Simulation summary

Calculations on interstitial H at the coincidence interface of tetragonal MoSi2(110) with β-Si3N4(0001) (lowest-energy site, one solute atom per 0.53 nm², 3:1 surface unit cell match, twist angle 29.9°, Si₃N₄ strain 3.1% and 2.8%) with r²SCAN (remark: an idealized interface, with no sites tried inside the Si3N4) yield a nearest N neighbor distance of the H solute of 1.02 Å, a Bader charge on the H solute atom of 0.38 e and a H solute Voronoi volume of 13.7 Å^3.